Calculated properties

DFT-HSE06 gives Sn_As in Ga7AlAs8 (F-43m) (ordered alloy, 16e Wyckoff site, 4-fold Ga coordination, average bond length 2.46 Å) (remark: this charge state isn't settled) a r_min(Sn–Ga), charge state q = +1 of 2.56 Å and an off-center displacement of Sn (charge state +1) of 0.04 Å.